First-principles data

Formula	Space group	Case	Theory	Electron affinity (EA) [eV]
monoclinic In₂Al₂BP₅(010)	Cm, #8	slab thickness = 3.8 Å	DFT (PBE)	3.82